r2SCAN meta-GGA predicts that La1 Ni2 Si1 (#194) has an electrons per atom (filled shells, Si 3p) of 3.2 and a band centre from the Fermi level (filled shells, Si 3p) of -3.49 eV.
r2SCAN meta-GGA gives Er1 O6 Rh1 Sr3 (#167) an electron mass (in the ab plane) of 6.6 m_e and an electron mass (along c) of 4.3 m_e.
r2SCAN+rVV10 predicts that Nb1 Se4 Tc1 (#8) has a nearest neighbours (Tc–Se) of 2.50 Å and a nearest neighbours (Nb–Se) of 2.54 Å.
r2SCAN with spin–orbit coupling predicts that K2 Se3 Si1 (#12) has a valence spin splitting of 0.00 meV, a valence spin splitting coefficient α of 0.00 eV Å, a conduction spin splitting of 0.00 meV and a conduction spin splitting coefficient α of 0.00 eV Å.
r2SCAN meta-GGA predicts that β-quartz BeF2 has a distance to the next valence band of 0.00 eV.
r2SCAN meta-GGA gives Ca2 La2 Rh1 (#123) a nearest neighbours (La–Rh) of 2.78 Å, a nearest neighbours (Ca–Rh) of 2.97 Å and a nearest neighbours (Ca–Ca) of 3.94 Å.
r2SCAN+rVV10 gives As2 Ba1 Zn1 (#139) an elastic constant (C11) of 118 GPa, an elastic constant (C12) of 20.8 GPa, an elastic constant (C13) of 31.6 GPa, an elastic constant (C33) of 96.5 GPa, an elastic constant (C44) of 35.7 GPa and an elastic constant (C66) of 30.5 GPa.
r2SCAN meta-GGA predicts that Dy7 Ir2 Te2 (#44) has an electrons per atom (filled shells, Dy 5d) of 2.1, a band centre from the Fermi level (filled shells, Dy 5d) of -2.11 eV, an electrons per atom (filled shells, Ir 5d) of 8.0, a band centre from the Fermi level (filled shells, Ir 5d) of -2.74 eV, an electrons per atom (filled shells, Te 5s) of 1.6 and a band centre from the Fermi level (filled shells, Te 5s) of -12.29 eV.
r2SCAN meta-GGA predicts that HfIr2Pd (P4/mmm) has a wavelength (dip in reflectance) of 540 nm and a reflectance (dip in reflectance) of 46 %.
r2SCAN+rVV10 predicts that Bi1 In3 Mg1 (#2) has an elastic constant (C24) of -2.2 GPa, an elastic constant (C25) of 0.4 GPa, an elastic constant (C26) of -0.8 GPa, an elastic constant (C34) of -0.2 GPa, an elastic constant (C35) of -0.7 GPa and an elastic constant (C36) of 1.9 GPa.
r2SCAN meta-GGA gives F5 Sb1 Zn1 (#15) an electrons per atom (filled shells, Zn 3d) of 9.9, a band centre from the valence band top (filled shells, Zn 3d) of -3.56 eV, an electrons per atom (filled shells, Sb 5s) of 1.7, a band centre from the valence band top (filled shells, Sb 5s) of -5.09 eV, an electrons per atom (filled shells, Sb 5p) of 1.1 and a band centre from the valence band top (filled shells, Sb 5p) of -4.10 eV.
r2SCAN with spin–orbit coupling gives Ag3CuS2 (P1) a valence spin splitting of 4 meV, a valence spin splitting coefficient α of 0.11 eV Å, a conduction spin splitting of 0.00 meV and a conduction spin splitting coefficient α of 0.11 eV Å.
r2SCAN+rVV10 predicts that Se4 Sn2 Zn1 (#5) has an electron effective mass of 0.26 m_e.
r2SCAN+rVV10 predicts that C20H13NO2 (P21) has a distance to the next valence band of 0.00 eV.
r2SCAN meta-GGA predicts that Nb1 O4 Rh1 (#65) has a mean Bader basin volume (Rh) of 11.6 Å³, a mean Bader basin volume (Nb) of 9.2 Å³ and a mean Bader basin volume (O) of 11.5 Å³.
r2SCAN meta-GGA gives TiNbWIr (F-43m) a calculated band gap with spin-orbit coupling of 0.00 eV.